compound & case & method & remark & strongest-binding-site segregation energy, relative to the most stable site in bulk Rh (negative if bound) [eV] \\
\hline
Ta solute at the fcc Rh Σ3 (112)[1-10] STGB & areal solute density 1.41 atoms/nm² & RPBE & the same calculation in r2SCAN missed its lab check; the solute's site lies off the boundary plane & 0.08 \\